* Li2SrHfGe2 [P-62m], neutral Ge-on-Li antisite, 36-atom cell, from the pure elements: DFT-PBEsol (remark: doubtful: it includes the strain energy of another functional's geometry) formation energy 0.48 eV
* Ga2InAs3 [P3m1, No. 156], neutral Ga_As center (site 3 of 6), 36-atom cell, from the pure elements: DFT-r2SCAN formation energy 2.25 eV
* ordered Ge0.5SiSn0.5C [Cm, No. 8], neutral v_Ge center, 36-atom cell, from the pure elements: DFT-PBEsol formation energy 0.87 eV
* ZrTiN2 [R-3m], neutral Ti vacancy, 28-atom cell, from the pure elements: DFT-PBEsol formation energy 3.52 eV
* millerite (nickel sulphide) [R3m, No. 160], neutral Ni_i center, 30-atom cell, Ni-rich: SevenNet-l3i5 (machine-learned potential) formation energy 0.42 eV
* ordered Sn0.2Ge0.8S0.2Te0.8 [Cm, No. 8], neutral v_Ge center (site 3 of 4), 30-atom cell, from the pure elements: rVV10 formation energy 1.04 eV
* Ni2HfSrSb2 [R3m, No. 160], neutral v_Sr center, 24-atom cell, from the pure elements: PET-OMat-S (machine-learned potential) formation energy 2.59 eV
* Au5Ca [F-43m, No. 216], neutral v_Au center (16-fold site), 24-atom cell, Ca-rich: DFT-r2SCAN formation energy -0.14 eV
* SnSi4Ge5 [Cm], neutral Ge vacancy (site 2 of 5), 30-atom cell, from the pure elements: rev-vdW-DF2 (remark: doubtful: it includes the strain energy of another functional's geometry) formation energy 1.90 eV
* MoSi3C4 [P3m1, No. 156], neutral v_C center (site 3 of 4), 32-atom cell, from the pure elements: PET-OMAD-S (machine-learned potential) formation energy 1.28 eV
* Zr2HfN3 [P2_1/m, No. 11], neutral v_N center (next to 3 Hf and 3 Zr), 24-atom cell, from the pure elements: DFT-PBEsol formation energy 3.68 eV
* GaMg6Sb [Pmm2, No. 25], neutral v_Sb center, 32-atom cell, from the pure elements: PET-MAD-S 1.6 (machine-learned potential) formation energy 1.34 eV
* ordered Hf0.5Zr0.5GeO4 [I-4, No. 82], neutral H_i center, 24-atom cell, from the pure elements: SevenNet-0 (machine-learned potential) formation energy 0.95 eV
* NbZrN2 [P3m1, No. 156], neutral v_Zr center, 36-atom cell, from the pure elements: PET-OMat-S (machine-learned potential) formation energy 2.01 eV
* AlIn6As7 [I-4m2, No. 119], neutral As_In center (site 2 of 3), 28-atom cell, from the pure elements: DFT-PBE (remark: doubtful: it includes the strain energy of another functional's geometry) formation energy 1.57 eV
* tantalum(IV) carbide [I4/mmm, No. 139], neutral v_Ta center, under -1.6% of biaxial strain in the (001) plane, 32-atom cell, C-rich: DFT-r2SCAN (remark: doubtful: it includes the strain energy of another functional's geometry) formation energy 2.27 eV
* Sc2PBr3 [P4/mmm, No. 123], neutral P_Br center (2-fold site), 24-atom cell, from the pure elements: MACE-MPA-0 (machine-learned potential) formation energy 3.41 eV
* Zn2MgO3 [Cm, No. 8], neutral v_O center (site 4 of 6), 36-atom cell, from the pure elements: DFT-PBEsol (remark: doubtful: it includes the strain energy of another functional's geometry) formation energy 4.44 eV
* ordered Ga0.75Al0.25As [P1, No. 1], neutral v_As center (site 4 of 4), under +1% of biaxial strain in the (001) plane ({311} on the underlying cubic axes), 32-atom cell, from the pure elements: DFT (LDA) (remark: doubtful: it includes the strain energy of another functional's geometry) formation energy 3.68 eV
* elemental silicon [P-1, No. 2], neutral v_Si center (site 4 of 4), 32-atom cell, from the pure elements: DFT-r2SCAN (remark: doubtful: it includes the strain energy of another functional's geometry) formation energy 3.09 eV
* Ca2AsH [P4/mmm], neutral As interstitial, 32-atom cell, from the pure elements: optB88-vdW (remark: doubtful: it includes the strain energy of another functional's geometry) formation energy 1.68 eV
* VTiZrN3 [P3m1, No. 156], neutral Zr_V center, 24-atom cell, from the pure elements: MACE-MPA-0 (machine-learned potential) formation energy -0.83 eV
* Al6As5Sb [P3m1, No. 156], neutral As_i center, 36-atom cell, from the pure elements: DFT-PBE formation energy 2.63 eV
* wurtzite aluminum monophosphide [P6_3mc, No. 186], neutral H_i center, 36-atom cell, Al-rich: DFT-r2SCAN (remark: doubtful: it includes the strain energy of another functional's geometry) formation energy 2.28 eV